{"compound": "dissociation of SiCl2I2* into SiCl2I* and I* on the Si-terminated TiSi(210) surface (lattice parameters b < c < a)", "method": "RPBE//rev-vdW-DF2", "remark": "not checked against measurements; an adsorbate has partly split", "reaction energy relative to isolated adsorbed species, without coadsorbate interactions [eV]": -0.80}
{"compound": "dissociation of adsorbed CH2CNCH into adsorbed CHCNCH and H on the Al/Ir-terminated IrAl(110) surface", "method": "optB88-vdW//rev-vdW-DF2", "remark": "not checked against measurements", "reaction energy relative to isolated adsorbed species, without coadsorbate interactions [eV]": -0.04}